Simulation summary

MgCd3STe3 (space group P3m1)
functional: mBEEF
remark: doubtful: it includes the strain energy of another functional's geometry
ΔHf: -0.73 eV atom⁻¹